DFT results

- (010) NiP2PtSeSi surface in Pca2_1, no. 29, slab: large: the study of adsorption in HSE06 (starting from r2SCAN+rVV10's structures) adsorption energy E_ads of NH3 calculated with the HSE06 hybrid functional -1.37 eV